DFT results

At the r2SCAN+rVV10 level, the etch step HBr(g) → Br (on 1 Al) + H (on 1 N) (HBr splitting its H-Br bond, starting over Al and N) on AlN(10-10) (clean surface) (supercell cross-section 0.93 nm²) (remark: charges from the smooth valence density) shows a sum of the Bader charges of the atoms from the gas phase (products adsorbed) of -0.39 e.

According to r2SCAN+rVV10, the reaction HfCl4 → HfCl3* + Cl* (dissociative adsorption) on monolayer h-BN (1.35 nm² cell) (remark: charges from the smooth valence density) has a total Bader charge of the atoms that came from the gas (with the products adsorbed) of -0.07 e.

According to r2SCAN+rVV10, the etch step (*O)2Si(OH)2 + H2O(g) → (*O)Si(OH)3 + *OH (H2O breaking the Si-O back bond; once the site has reacted with 1 H2O) on α-cristobalite SiO2(101) with 4.9 single silanols per nm² (1.63 nm² cell) (remark: charges from the smooth valence density) has a total Bader charge Q of the gas-derived atoms in the TS structure of -0.05 e and a sum of the Bader charges of the atoms from the gas phase (products adsorbed) of -0.07 e.

At the r2SCAN+rVV10 level, the reaction MoO2Cl2 → MoO2Cl* + Cl* (dissociative adsorption) on bare amorphous InGaZnO4 (1.16 nm² cell) (remark: one patch of a glass that a learned potential made; charges from the smooth valence density) shows a total Bader charge of the atoms that came from the gas (at the transition state) of -0.12 e and a total Bader charge of the atoms that came from the gas (with the products adsorbed) of -0.06 e.